formula, symmetry, system, functional, remark, result
three-step Ir(MeCp)(COD)/O3/H2 process for thermal ALD of Ir on Ir(111), -, "doses: 10 Pa for 2 s then 100 Pa for 10 s then 100 Pa for 10 s, with 5 s purges, cod: 1,5-cyclooctadiene", a mean-field microkinetic model on RPBE//rev-vdW-DF2 (worse than guessing on published processes), "this model missed its lab check; the model has no sink for the precursor's carbon, so any that stays limits growth; etching; that may be false, as this functional puts deposition too far uphill; etching may be this functional's error", net Ir deposition per ALD cycle at 100 °C -1.5 atoms/nm²; net Ir deposition per ALD cycle at 200 °C -5.8e+06 atoms/nm²; net Ir deposition per ALD cycle at 300 °C -5.3e+06 atoms/nm²; net Ir deposition per ALD cycle at 400 °C -4.9e+06 atoms/nm²
amorphous InGaZnO4 quenched at 270 K/ps, -, "O atom (bonded to 1 In, 1 Ga and 1 Zn; 3.26 Å from the defect) at interstitial H (charge -1; as H on metal; nearest metals Zn at 1.7 Å, In at 1.8 Å, Ga at 3.0 Å, Zn at 3.0 Å and Ga at 3.5 Å)", DFT (r2SCAN), "not checked against measurements; a learned potential made the glass; usually not the lowest form at this charge; without the cell's charged background, about 0.2 eV higher per unit of positive charge; with the core hole its sign may differ", initial-state O 1s binding energy relative to the average for oxygen in the defect-free film -0.23 eV; initial-state O 1s core-level binding energy shift relative to the same atom in the defect-free structure 0.04 eV
adsorbate-free Mo(110), -, "surface Mo atom (bonded to 10 Mo, and to Br of the adsorbate; level with the adsorbate-free surface's top heavy atom; one of 6 alike) beside reacted Br2 (split into 2 × Br (on Mo)), surface coverage 0.89 nm⁻²", r²SCAN+rVV10, other products may be lower, length of the shortest molybdenum–molybdenum bond 2.65 Å; largest bond length d(Mo–Mo) 3.16 Å; Mo–Br bond length to the adsorbate 2.70 Å
AlN(10-10) with one NH2 on each surface Al atom and one H on each surface N atom, -, "Al atom (in CH3AlCl; bonded to C and Cl, and to 2 N of the surface) of the adsorbed product of the step N-H* + AlMe2Cl → N-AlMeCl* + CH4, surface coverage 1.08 nm⁻²", HSE06 ΔSCF on r²SCAN+rVV10 geometries, "its lab check passed, but had no case like this; its calibration, in a metal, may not carry over; the product may have lower forms", Al 2p3/2 core-electron binding energy (CEBE) from the adsorbate-free substrate's vacuum level on a scale anchored to one measured line 77.97 eV
isolated neutral Ga–Kr atom pair, -, "collision: head-on, energy: CM frame, electronic state: lowest found", scalar-relativistic MP2, not checked against measurements, minimum approach distance at an energy of 1 eV 2.370 Å; minimum approach distance at an energy of 3 eV 2.035 Å; minimum approach distance at an energy of 10 eV 1.677 Å; minimum approach distance at an energy of 30 eV 1.374 Å; minimum approach distance at an energy of 100 eV 1.062 Å; minimum approach distance at an energy of 300 eV 0.818 Å
IrSi, Pnma, "migration of a lattice Si atom into a neighboring V_Si site, 3.61 Å hop along (0.14, -0.5, -0.5) in fractional coordinates", PBEsol + a wind-force scattering model, "the same calculation in r2SCAN missed its lab check; the crystal distorts easily, so it may depend on the cell; may depend on the cell's size; its sign is often wrong in transition metals", "K (= Z*w·ρ, j ∥ jump direction, negative along the electron flow) 246 μΩ cm"
ZnCdPt2, P4/mmm, "monocrystalline with (101) top facet, current flow in the plane of that facet and normal to [010], zero surface specularity", r²SCAN + a Boltzmann size-effect model, not checked against measurements; its bulk resistivity comes from a calculation that missed its lab check, thin-film resistivity at 295 K and 5 nm thickness 8.68 μΩ cm; thin-film resistivity at 295 K and 10 nm thickness 6.14 μΩ cm; thin-film resistivity at 295 K and 20 nm thickness 4.67 μΩ cm
the aqueous cleavage of the Si-Cl bond of SiCl3-Cl by OH⁻, -, "3 further explicit waters, etchant at 1 mol/L, associative path", ωB97M-V/SMD//B3LYP-D4, this method missed its lab check, "gas-phase ΔEel part of the activation Gibbs energy at 25 °C -41.8 kJ mol⁻¹; solvation part of ΔG_act (continuum model, T = 25 °C) 34.9 kJ mol⁻¹; zero-point vibrational energy (ZPVE) contribution to the Gibbs energy of activation at 25 °C 5.8 kJ mol⁻¹; finite-temperature enthalpy correction to the Gibbs free energy barrier (without ZPVE) at 25 °C 0.8 kJ mol⁻¹; −TΔ‡S (25 °C) 51.4 kJ mol⁻¹"
V_O with added H near the a-HfO2/a-In2O3 interface, -, "in the amorphous In2O3, 1.3 Å away from interface 1", hybrid DFT (HSE06), one site in one model; a nearby site is lower; a lower state of another sort isn't counted; a lower structure may be missing; the passivant doesn't stay bonded at the defect; its depth differs with its charge; not checked against measurements, "H binding energy with EF at the valence band edge of a-In2O3 (free-atom reference, positive = bound) 5.35 eV; H binding energy with EF at midgap of a-In2O3 (free-atom reference, positive = bound) 4.33 eV; H binding energy with EF at the conduction band edge of a-In2O3 (free-atom reference, positive = bound) 3.31 eV"
perovskite-phase SrTiO3 with Ba occupying 1 of the Sr sites in 4 formula units, -, "(110)-oriented film under 0% biaxial strain, space group Pm, pseudocubic axes with a ≤ b", DFT (PBEsol), not checked against measurements; for one orientation of the dopants; omits the quantum motion that keeps real SrTiO3 non-polar; includes local shifts around the defects, average polar shift of Ti in the a direction 0.066 Å; mean Ti polar displacement along the b axis 0.066 Å; mean Ti polar displacement ⟨uc⟩ 0.061 Å
"ZrCp(NMe2)3 adsorbed on bare α-quartz SiO2(0001), closed by siloxane bridges", -, "non-dissociative adsorption, θ = 0.70 nm⁻²", RPBE-D3//r²SCAN+rVV10, not checked against measurements, "adsorption energy, negative when adsorption is favourable -0.70 eV"
S substituting for Si at the Σ11 (113)[1-10] symmetric tilt grain boundary in fluorite CoSi2, -, one solute atom per 0.94 nm², DFT (PBEsol), not checked against measurements; the fracture surfaces are metastable, "ΔW_sep per solute atom (Rice-Wang), solute at the most stable site of either fracture surface, negative for embrittlement -1.65 eV"
single Ir atom on unsupported pristine trigonal-prismatic (1H) monolayer MoS2 at 2% equibiaxial tensile strain, -, -, rev-vdW-DF2 on r²SCAN+rVV10 geometries, the same calculation in r2SCAN+rVV10 missed its lab check, "−ΔE_ads at the most stable site, relative to the free atom 3.56 eV; ΔETS for atom permeation, referenced to the gas-phase atom -1.55 eV"
HfN, Fm-3m, "vacancy-mediated migration of tungsten, Hf-substitutional, in a pair with V_Hf, rich limits at Δμi = 0 or zero vacancy formation energy, whichever is reached first, without other compounds", DFT (r2SCAN), this method missed its lab check; diffusion in real samples may be far faster, "activation energy of diffusion with equilibrium vacancies, Hf-rich 4.96 eV; activation energy of diffusion with equilibrium vacancies, N-rich 4.07 eV"
amorphous oxide with a metal composition of In:Ga:Zn = 2:1:1, -, "In atom (neighbours O at 2.04, 2.14, 2.15, 2.33 and 2.38 Å; nearest metal Ga at 3.22 Å; 4.68 Å from the defect) at interstitial H (charge 0; as H on metal; nearest metals In at 1.9 Å, Ga at 2.5 Å, In at 3.0 Å, Zn at 3.2 Å and In at 3.3 Å)", LAK on r²SCAN geometries, a learned potential made the glass; the structure isn't a minimum in HSE06; this form is never the stable one in HSE06, s-orbital spin population in the atom's PAW sphere -0.002 electrons; p-orbital spin population in the atom's PAW sphere -0.001 electrons; d-orbital spin population in the atom's PAW sphere 0.001 electrons
nitrogen-on-oxygen substitutional defect in amorphous indium-gallium-zinc oxide (In:Ga:Zn molar ratio of 5:1:3), -, "at an O site with original Zn–O bonds of 1.91 and 1.98 Å and In–O bonds of 2.16 and 2.23 Å, EF at the CBM, referenced to ½N2 and ½O2", hybrid DFT (HSE06), "a learned potential made the glass; not checked against measurements, and a related check on crystals missed; one site in one model", "defect formation energy, q = +1 5.44 eV; defect formation energy, q = -1 3.77 eV"